{"compound": "Cu", "space_group": "Fm-3m", "system": "under (001)[110] shear, all other stress components relaxed", "method": "DFT-r2SCAN", "remark": "past the first instability in r2SCAN", "strain normal to the shear plane at 17.5% shear strain [%]": 6.2, "strain normal to the shear plane at 21% shear strain [%]": 7.8, "strain normal to the shear plane at 24.5% shear strain [%]": 9.4, "strain normal to the shear plane at 28% shear strain [%]": 10.9}
{"compound": "gaseous BCl2(NMe3)⁻", "system": "singlet, in loosely held pieces, anion of: dichloro(trimethylamine)boron", "method": "ωB97X-D3(BJ)", "shortest B–Cl distance [angstrom]": 1.886, "boron–nitrogen distance [angstrom]": 4.465}
{"compound": "non-crystalline ZrO2 layer over a non-crystalline SiO2 underlayer", "system": "Zr atom (bonded to 6 O at 1.97 to 2.38 Å; 2.8 Å into the amorphous ZrO2 from the interface) in a stack", "method": "PBEsol ΔSCF on HSE06 geometries", "remark": "atoms' shifts narrowly missed their lab check; one small model of the interface", "Zr 3d core-electron binding energy shift (ΔCEBE), with the a-ZrO2 interior average set to zero [eV]": 0.18, "Zr 3d XPS shift (initial-state part, referenced to the average peak position inside the amorphous ZrO2 film) [eV]": 0.15, "final-state (relaxation) component of the Zr 3d chemical shift referenced to the mean peak position inside the amorphous ZrO2 [eV]": 0.03}
{"compound": "hydroxylated anatase TiO2(001) with 4.7 μ1-OH per nm²", "system": "etch step *Ti + *OH + HF(g) + HF(g) → *Ti-F + HF(g) + H2O(g) (HF turning OH into H2O, with a second HF as the proton's relay), in-plane supercell area: 1.28 nm2", "method": "RPBE//r2SCAN+rVV10", "remark": "not checked against measurements; other bonds change too", "reaction energy from the separated reactants to the separated products [eV]": -0.54, "reaction energy with products still adsorbed, relative to the separated reactants [eV]": -0.13, "energy required to desorb both product molecules into the gas phase [eV]": -0.41}
{"compound": "an interstitial O2 molecule in amorphous In-Ga oxide (In:Ga = 2:1)", "system": "at a site beside a void where it rests at charge 0 as a triplet O2 molecule, with O bonded to no metal, and O bonded to In at 2.62 Å, Fermi level at the conduction band minimum, against O2 gas", "method": "DD-PBE0", "remark": "a learned potential made the glass; not checked against measurements, and a related check on crystals missed; without dispersion; one site in one model", "formation energy of the defect in the 0 charge state [eV]": 2.03, "formation energy of the defect in the -1 charge state [eV]": 0.97, "formation energy of the defect in the -2 charge state [eV]": -0.21}
{"compound": "Rb–Hf pair (neutral atoms, isolated)", "system": "lowest-energy electronic solution found, vs. two non-interacting atoms", "method": "scalar-relativistic PBE0", "remark": "not checked against measurements", "interatomic potential at 0.35 Å [eV]": 9060.4, "interatomic potential at 0.4 Å [eV]": 6191.8, "interatomic potential at 0.45 Å [eV]": 4367.7, "interatomic potential at 0.5 Å [eV]": 3133.2, "interatomic potential at 0.6 Å [eV]": 1639.5, "interatomic potential at 0.7 Å [eV]": 921.6}
{"compound": "isolated Re atom on unsupported graphene with a carbon divacancy", "method": "rev-vdW-DF2 on r2SCAN+rVV10 geometries", "remark": "the same calculation in r2SCAN+rVV10 missed its lab check", "most favorable site energy, adatom on the perfect sheet as reference [eV]": -7.97, "transition-state energy for passing through the sheet, relative to an adatom on the pristine sheet [eV]": -6.34}
{"compound": "2H-WS2 (P63/mmc) with As on 1.56% of the S sites (5.7×10²⁰ cm⁻³)", "system": "bulk layered crystal, periodic array of neutral dopants, at the undoped r2SCAN+rVV10 lattice, no spin-orbit coupling", "method": "LAK on r2SCAN+rVV10 geometries", "remark": "not checked against measurements", "valence band maximum relative to the Fermi level in the undoped crystal with the same hole density and a uniform neutralising background [eV]": 0.368}
{"compound": "hydroxyl-covered monoclinic ZrO2(-111) with a bridging OH density of 4.5 × 10¹⁴ cm⁻²", "system": "Si atom (in SiH2; bonded to 2 H, and to 2 O of the surface) of reacted SiH2Cl2 (split into SiH2 (on O) and 2 × Cl (on Zr)), θ = 0.75 nm⁻²", "method": "r2SCAN ΔSCF on r2SCAN+rVV10 geometries", "remark": "not checked against measurements; other products may be lower", "Si 2p3/2 core-level shift relative to Si bonded to 2 H and 2 Cl in gas-phase SiH2Cl2 [eV]": -2.51, "initial-state term of the Si 2p3/2 BE shift against Si with bonds to 2 H and 2 Cl in SiH2Cl2 vapour [eV]": -1.26, "final-state (relaxation) contribution to the Si 2p3/2 binding-energy shift vs Si bound to 2 H and 2 Cl in gaseous SiH2Cl2 [eV]": -1.25}
{"compound": "monoclinic (P21/c) HfO2 with Y on 6.25% of the cation sites, compensating vacancies on 1.56% of the O sites and uncompensated vacancies on 3.12% of the O sites", "system": "stress-free, one quasi-random Hf30Y2O61 cell", "method": "DFT-r2SCAN", "remark": "not checked against measurements", "smallest pseudocubic lattice constant [angstrom]": 5.135, "intermediate-length cell edge in the pseudocubic setting [angstrom]": 5.193, "maximum pseudocubic lattice parameter [angstrom]": 5.300}
{"compound": "Cl on O's site in a stack of monoclinic ZrO2(010) between TiN(001) electrodes with 5.5 more O per nm²", "system": "2.1 Å from the outermost electrode layer at interface 1, site with 1 Ti + 2 Zr nearest neighbours, areal density 9.2×10¹³ cm⁻²", "method": "DFT-PBEsol", "remark": "one site in one model", "number of electrons transferred from the defect to the electrode (Bader)": 0.36, "Bader charge on Cl [e]": -0.65}
{"compound": "CCHC adsorbed on Ru(0001) precovered with 3.9 CN per nm²", "system": "1.02 nm² cell", "method": "RPBE//rev-vdW-DF2", "remark": "the same calculation in rev-vdW-DF2 missed its lab check on clean surfaces; the layer rearranges into a higher form than its reference, and a lower one may exist", "formation energy relative to CH4(g) and H2(g) [eV]": 4.81, "change in adsorption energy relative to the clean surface (positive = weaker binding) [eV]": 0.51}